Computed values

SnPt2S4Se2 (space group P3m1); HSE06+BSE; median optical excitation energy 2.993 eV
YGaO3 (space group Pm-3m); DFT-LDA; average volume per atom 10.9 Å³ per atom
Ba5Sr3Ca2Zn2 (space group I4mm), ordered, space group I4mm, 47% unlike pairs; PET-OMat-S (machine-learned potential); heat of formation -0.06 eV atom⁻¹
LaZn2GaAl (space group Imm2), 4 GPa; DFT (r2SCAN); unit-cell edge length a 4.179 Å; b 4.192 Å; unit-cell edge length c 10.70 Å; theoretical density 6.493 g/cm3; ⟨dNN⟩ 2.627 Å; smallest first-neighbour distance of gallium 2.453 Å